crystal; space group; functional; E_mix (ref. Cu₂ZnGeSe₄ and Cu₂CdGeSe₄, both Fmm2) [meV per atom]
Cu₄ZnCdGe₂Se₈; Amm2; BEEF-vdW; 3.175